{"compound": "AlAs", "space_group": "Imm2", "system": "neutral Al interstitial, under -1.6% of biaxial strain in the (110) plane, 32-atom cell, Al-rich", "method": "DFT-r2SCAN", "remark": "doubtful: it includes the strain energy of another functional's geometry", "E_form [eV]": 4.52}
{"compound": "Sn₂S₂SeTe", "space_group": "P3m1", "system": "neutral Se-on-S antisite defect (site 1 of 4), 36-atom host supercell", "method": "optB88-vdW", "electronic density of states near the Fermi level (within about 0.4 eV) [states/eV per atom]": 0.287}
{"compound": "Fe₄Co", "space_group": "C2/c", "system": "(001) surface plane, 8.8 Å thick film", "method": "revPBE", "remark": "doubtful: it includes the strain energy of another functional's geometry", "surface formation energy [J/m2]": 3.57}
{"compound": "Hg2ZnTe3", "space_group": "C2", "system": "Cd substituting for Hg, 1 in 8", "method": "PET-OMat-S+D3(BJ) (machine-learned potential)", "substitution energy [eV]": -0.37}
{"compound": "ZrSnS₄", "space_group": "P2/m", "system": "isolated sheet, 4L", "method": "PBE+D3(BJ)", "nearest-neighbor distance averaged over all atoms [Å]": 2.556, "vertical height h between the lowest and highest atoms [Å]": 20.25, "average interlayer spacing [Å]": 5.766}
{"compound": "cubic GaN", "system": "(110) surface plane, 6.4 Å thick film", "method": "DFT-PBEsol", "conduction band minimum below the vacuum level [eV]": 4.30, "expt.": "GaN (P63mc): electron affinity 4.1 eV"}
{"compound": "In2TeSe", "space_group": "Pmn21", "system": "sheet, 1 layer", "method": "r2SCAN+D3(BJ)", "remark": "doubtful", "hole eff. mass (directional harmonic avg.) [mₑ]": 4.114}
{"compound": "Ru2NbVO8", "space_group": "Immm", "method": "HSE03", "max. atomic spin moment ms [μB]": 0.929}